Calculated properties

With HSE06, we obtain for a Si dangling bond (backed by three N) with added H near the interface of SiO2 on Si3N4 (2.0 Å into the amorphous Si3N4 from interface 1) (remark: one site in one model; shallow levels aren't counted; a lower structure may be missing) a stable charge across the gap of amorphous Si3N4 of 0.00 e.